Calculated properties

We ran r²SCAN on Ce2Pt8P (space group Amm2) and found that its net magnetic moment μ is 0.2 μB/atom.